crystal & space group & case & theory & remark & result \\
\hline
Ga dangling bond (backed by three N) with the Ga replaced by Si, near the interface of SiO$_2$ on the polar faces of Al$_{0.25}$Ga$_{0.75}$N & - & 0.5 Å into the Al0.25Ga0.75N from interface 1, the metal face, (0001), of Al0.25Ga0.75N against SiO2 & TASK & one site in one model; one charge is only metastable; the defect moves or rebonds away from this site; the carrier is trapped on other atoms nearby; the same calculation in HSE06 missed its lab check & ε(-1/-2) − E$_{VBM}$, Al$_{0.25}$Ga$_{0.75}$N 3.80 eV \\
elementary step Ru(cyclo[CH$_2$CHCHCHCHCH])(ads) → Ru(ads) + cyclo[CH$_2$CHCHCHCHCH](ads) on Ru(10-15) at an O precoverage of 11.8 nm⁻² & - & 1.35 nm² cell & RPBE//rev-vdW-DF2 & this method puts whole depositions too far uphill; the layer rearranges into a higher form than its reference, and a lower one may exist; an adsorbed state may be short-lived; the search may have missed a lower arrangement of the layer & surface reaction energy ΔE, each adsorbate in its own cell -0.11 eV \\
a Si vacancy near the interface of SiO2 on 4H-SiC(11-20) & - & 2.3 Å into the 4H-SiC from interface 1, at a site bonded to 4 C & HISS & one site in one model; the defect moves or rebonds away from this site; its rebonding leaves an atom further out short of a bond; a broken-symmetry spin state; the same calculation in HSE06 missed its lab check & effective correlation energy U (negative for negative-U behavior), charge state +1 0.91 eV; effective correlation energy U (negative for negative-U behavior), charge state 0 0.72 eV \\
In-Ga-Zn oxide (amorphous, 5:1:6 metal atomic ratio) & - & In atom (bonded to 5 O at 2.07 to 2.24 Å), defect-free, quenched sample 6 & r2SCAN & such values missed their lab check, which had only other elements; a learned potential made the glass & C_Q (e²qQ/h) of ¹¹⁵In -151 MHz; η$_Q$ 0.64 \\
[Ti(C$_2$H$_5$NO$_2$)(OH)(H$_2$O)$_4$]2+ cation in aqueous media & - & octahedral, doublet, ligand bound by 1 carboxyl O, protonated at amine N; ligand, in any protonation state: glycinate & B3LYP-D4/C-PCM with no outer waters & - & highest harmonic frequency 3827 cm-1 \\
Zn-doped antipolar orthorhombic Pbca ZrO$_2$ with 3.12% Zn on the cation sites and 1.56% charge-compensating O vacancies on the O sites & - & clamped to the polar phase's (001) plane at 0% biaxial strain, in its own lowest orientation, one quasi-random Zr31ZnO63 cell & HSE06 on r²SCAN+rVV10 geometries & not checked against measurements & theoretical bandgap energy (counting any defect levels) 5.11 eV \\
zirconium nitride ZrN & Fm-3m & beryllium diffusion by exchange with a vacancy, on N's site, paired with a vacancy of N & r2SCAN & not checked against measurements & solute–vacancy binding enthalpy at 0 K (positive when the pair is bound) 0.19 eV \\
the gas-phase abstraction CrO2Cl2 + CH3 → CrO2Cl + CH3Cl & - & - & PW6B95-D3(BJ)//ωB97X-D3(BJ) & the same calculation in ωB97M-V missed its lab check on transition metals' reaction enthalpies & molar reaction enthalpy Δ$_r$H at T = 298 K -81.2 kJ/mol \\
anatase (TiO$_2$) & - & point defect $\mathrm{Cr_{Ti}}$, net spin 2 μB at charge 0 and 3 μB at charge -1 & r2SCAN & the carrier changes its orbital on the way; the host also self-traps holes; from an extrapolated curve; such barriers missed their lab check, and real ones can be far lower & E$_b$,p (classical, CC diagram, q = -1 before capture) 0.09 eV \\
amorphous Ga$_2$O$_3$ & - & Ga atom (bonded to 5 O at 1.87 to 2.06 Å), defect-free, quenched sample 7 & HSE06 on r²SCAN geometries & such values missed their lab check; a learned potential made the glass & ⁷¹Ga quadrupole coupling constant (C_Q) -20.6 MHz \\
HNMe2 adsorbed on Ge(111), with one H on each top Ge atom & - & coverage 0.80 per nm², intact & rev-vdW-DF2//r²SCAN+rVV10 & not checked against measurements & adsorbate binding energy E$_b$ (more negative = stronger binding) -0.26 eV \\
reaction Ir(MeCp)(chd)* → Ir(cyclo[CH2CHCHCHCHCH])(MeCp)* + H* on Ir(211) & - & chd: 1,3-cyclohexadiene & optB88-vdW//rev-vdW-DF2 & the same calculation in rev-vdW-DF2 missed its lab check; an adsorbate's ring lies on the surface, and has nearly left its metal; DFT didn't follow the whole path & reaction barrier measured from the adsorbed reactant 1.01 eV \\
amorphous indium-gallium oxide (1:2 In:Ga) & - & In atom (neighbours O at 2.09, 2.11, 2.11, 2.15 and 2.31 Å; nearest metal Ga at 3.09 Å; 4.06 Å from the defect) at an O vacancy holding one H (charge 0; as H on metal; the missing O was bonded to 2 In and 2 Ga; nearest metals Ga at 1.7 Å, Ga at 2.3 Å, In at 2.4 Å, In at 2.6 Å and Ga at 3.6 Å) & LAK on r²SCAN geometries & not checked against measurements; a learned potential made the glass; it may ionize in a larger cell; the isotropic part lacks core polarization; this form is never the stable one in HSE06 & isotropic hyperfine interaction with the indium-115 nucleus 94.0 MHz; principal hyperfine parameter A$_{ii}$ of ¹¹⁵In (smallest in magnitude) 92.0 MHz; ¹¹⁵In hyperfine coupling tensor principal component (intermediate in magnitude) 92.0 MHz; ¹¹⁵In A-tensor principal value (largest by absolute value) 99.0 MHz \\
a free-standing (001) film of 6 cation layers cut from antipolar orthorhombic (Pbca) ZrO2 & - & indexed on a 10.1 × 5.3 × 5.1 Å cell, bare, doped with 2 Gd for Zr and 1 O vacancy per 53 Å² cell, dopants in the middle layers & r²SCAN+rVV10 & not checked against measurements; the doped film is only metastable & mean change on doping in the bond vectors of cation layer 1, counted from the surface, mean of both faces 0.23 Å; mean change on doping in the bond vectors of cation layer 2, counted from the surface, mean of both faces 0.20 Å; mean change on doping in the bond vectors of cation layer 3, counted from the surface, mean of both faces 0.29 Å \\
gas-phase abstraction Rh(MeCp)(chd) + CH3 → Rh(cyclo[CH2CHCHCHCHCH])(MeCp) + CH4 & - & chd: 1,3-cyclohexadiene & transition-state theory with Eckart tunneling on ωB97M-V//ωB97X-D3(BJ) & not checked against measurements & base-10 logarithm of the limiting high-pressure rate constant k$_∞$ in cm³ molecule⁻¹ s⁻¹ at 100 °C -17.3; base-10 logarithm of the limiting high-pressure rate constant k$_∞$ in cm³ molecule⁻¹ s⁻¹ at 200 °C -16.5; base-10 logarithm of the limiting high-pressure rate constant k$_∞$ in cm³ molecule⁻¹ s⁻¹ at 300 °C -15.9; base-10 logarithm of the limiting high-pressure rate constant k$_∞$ in cm³ molecule⁻¹ s⁻¹ at 400 °C -15.5 \\
BN & F-43m & Ca migration by the vacancy mechanism, path: the lowest for long-range travel, on B's site, paired with a vacancy of B, charge -4 & HSE06 & not checked against measurements & activation barrier for hopping 4.06 eV; pressure derivative of the migration barrier, dE_m/dP 0.1 Å^3; dE_m/dε for in-plane biaxial strain, (001) plane (ε > 0 in tension, min. over orientations) -138 meV/%; rate of change of the diffusion barrier with equibiaxial tensile strain in the (001) plane, highest value over orientations 221 meV/%; minimum strain derivative of the migration barrier over orientations, uniaxial stress along [110] (tensile strain positive) -235 meV/%; maximum strain derivative of the migration barrier over orientations, uniaxial stress along [110] (tensile strain positive) 216 meV/% \\